Simulation summary

We ran r²SCAN with semicore states on an O atom (bonded to 4 Ga at 1.96 to 2.06 Å) in amorphous Ga₂O₃ (no defects, quench #6) (remark: such values missed their lab check; a learned potential made the glass) and found that its ¹⁷O quadrupolar coupling constant C_Q is -1.84 MHz. We ran r²SCAN with semicore states on an O atom (bonded to 4 Zn at 1.93 to 2.03 Å) in amorphous In-Zn oxide (In:Zn = 1:2) (defect-free, quenched sample 3) (remark: such values missed their lab check; a learned potential made the glass) and found that its ¹⁷O quadrupolar coupling constant C_Q is 1.21 MHz. We ran r²SCAN with semicore states on an O atom (bonded to 1 Ga and 2 Zn at 1.79 to 1.93 Å) in non-crystalline Ga-Zn oxide of metal composition Ga:Zn = 1:2 (no defects, quench #6) (remark: such values missed their lab check; a learned potential made the glass) and found that its ¹⁷O quadrupolar coupling constant C_Q is 4.62 MHz. We ran r2SCAN on an O atom (neighbours Ga at 1.86 Å (which has 3 O), In at 2.01 Å (4 O), In at 2.15 Å (5 O); 2.48 Å from the defect) at an O vacancy holding one H (charge +1; as H on metal; the missing O was bonded to 2 In, 1 Ga and 1 Zn; nearest metals Ga at 1.9 Å, In at 2.3 Å, Zn at 2.5 Å, In at 2.7 Å and In at 3.9 Å) in non-crystalline In–Ga–Zn oxide with [In]:[Ga]:[Zn] = 4:1:1 (remark: such values missed their lab check; a learned potential made the glass) and found that its ¹⁷O quadrupolar coupling constant C_Q is 5.60 MHz and its quadrupolar asymmetry parameter ηQ is 0.45. We ran r2SCAN on an O atom (bonded to 2 In and 1 Ga; 2.63 Å from the defect) at an O vacancy holding one H (charge +1; as H on metal; the missing O was bonded to 4 In; nearest metals In at 2.0 Å, In at 2.3 Å, In at 2.4 Å, In at 2.5 Å and In at 3.3 Å) in non-crystalline In-Ga oxide of metal composition In:Ga = 2:1 (remark: such values missed their lab check; a learned potential made the glass; includes a lasting rearrangement of the glass) and found that its ¹⁷O quadrupolar coupling constant C_Q is 4.48 MHz and its quadrupolar asymmetry parameter ηQ is 0.42. We ran HSE06 on r²SCAN geometries on an O atom (bonded to 2 In and 2 Ga; 2.81 Å from the defect) at an O vacancy holding two H (charge 0; as two H on metals; the missing O was bonded to 3 In and 1 Ga; nearest metals Ga at 1.9 Å, In at 2.3 Å, In at 2.4 Å, In at 2.8 Å and Zn at 3.3 Å) in reduced-density amorphous InGaZnO₄ (ρ = 5.53 g cm⁻³) (remark: such values missed their lab check; a learned potential made the glass; includes a lasting rearrangement of the glass) and found that its ¹⁷O quadrupolar coupling constant C_Q is 3.61 MHz. When an O atom (bonded to 1 In and 3 Ga; 3.73 Å from the defect) at an O vacancy (charge 0; the missing O was bonded to 3 In and 1 Ga; nearest metals Ga at 1.8 Å, In at 2.0 Å, In at 2.0 Å, In at 2.8 Å and In at 3.6 Å) in non-crystalline In-Ga oxide of metal composition In:Ga = 1:2 is calculated with HSE06 on r²SCAN geometries (remark: such values missed their lab check; a learned potential made the glass), the ¹⁷O quadrupolar coupling constant C_Q is -2.26 MHz. When an O atom (bonded to 3 In and 1 Zn; 3.58 Å from the defect) at an O vacancy (charge +2; the missing O was bonded to 4 In; nearest metals In at 2.0 Å, In at 2.3 Å, In at 2.3 Å, In at 2.4 Å and Ga at 3.8 Å) in non-crystalline In–Ga–Zn oxide with [In]:[Ga]:[Zn] = 2:3:1 is calculated with r2SCAN (remark: such values missed their lab check; a learned potential made the glass; includes a lasting rearrangement of the glass), the ¹⁷O quadrupolar coupling constant C_Q is 1.35 MHz and the quadrupolar asymmetry parameter ηQ is 0.73. We ran HSE06 on r²SCAN geometries on an O atom (bonded to 4 In; to 3 In without the defect; 2.83 Å from the defect) at an O vacancy with one H 2.8 Å away (charge -1; as H on metal; the missing O was bonded to 3 In; the metals nearest to the vacant site are In at 1.5 Å, In at 1.9 Å, In at 2.3 Å, In at 2.8 Å and In at 3.4 Å) in amorphous In-Zn oxide (In:Zn = 5:1) (remark: such values missed their lab check; a learned potential made the glass; metals trap two of the electrons, and in HSE06 such forms are almost never as stable as charge +1) and found that its ¹⁷O quadrupolar coupling constant C_Q is -2.33 MHz. We ran HSE06 on r²SCAN geometries on an O atom (bonded to 1 Ga and 2 Zn; to 1 In, 1 Ga and 1 Zn without the defect; 1.70 Å from the defect) at an O vacancy (charge +2; the missing O was bonded to 1 Ga and 3 Zn; nearest metals Zn at 2.0 Å, Zn at 2.1 Å, Zn at 2.1 Å, Ga at 2.5 Å and Zn at 3.2 Å) in non-crystalline In–Ga–Zn oxide with [In]:[Ga]:[Zn] = 1:3:6 (remark: such values missed their lab check; a learned potential made the glass) and found that its ¹⁷O quadrupolar coupling constant C_Q is -5.62 MHz. We ran HSE06 on r²SCAN geometries on an O atom (bonded to 4 In; 3.28 Å from the defect) at interstitial H (charge -1; as a hydroxyl; nearest metals Zn at 2.4 Å, Zn at 2.7 Å, In at 2.7 Å, In at 2.9 Å and In at 2.9 Å) in non-crystalline In–Ga–Zn oxide with [In]:[Ga]:[Zn] = 3:1:1 (remark: such values missed their lab check; a learned potential made the glass; metals trap two of the electrons, and in HSE06 such forms are almost never as stable as charge +1; includes a lasting rearrangement of the glass) and found that its ¹⁷O quadrupolar coupling constant C_Q is -2.53 MHz. We ran r2SCAN on an O atom (bonded to 1 In and 2 Ga; 2.95 Å from the defect) at an O vacancy (charge +2; the missing O was bonded to 4 Ga; nearest metals Ga at 2.1 Å, Ga at 2.3 Å, Ga at 2.4 Å, Ga at 2.7 Å and Ga at 3.1 Å) in non-crystalline In-Ga oxide of metal composition In:Ga = 1:5 (remark: such values missed their lab check; a learned potential made the glass; includes a lasting rearrangement of the glass) and found that its ¹⁷O quadrupolar coupling constant C_Q is 6.84 MHz and its quadrupolar asymmetry parameter ηQ is 0.49.